Calculated properties

- a-InGaZnO4 (cooling rate 270 K/ps), O atom (neighbours Ga at 1.84 Å (which has 4 O), Zn at 1.98 Å (4 O), Zn at 2.15 Å (4 O), In at 2.20 Å (5 O)), no defects, quench #2, broadening = 1 eV, energy calibrated to expt. ZnO peak: LAK with a full core hole on r2SCAN geometries (remark: not checked against measurements; a learned potential made the glass) O K-edge absorption cross section at the 1st of 3 peaks 1.09 Mb, O K-edge XANES peak height (absolute cross section, 2nd of 3 peaks) 0.89 Mb, O K-edge XANES peak cross-section (peak 3 of 3) 0.51 Mb